r²SCAN+rVV10 predicts that one Ga atom on free-standing monolayer 1H-MoTe2 with one Te vacancy in the upper face (at the transition state for passing through) has a deformation energy of the sheet of 2.79 eV.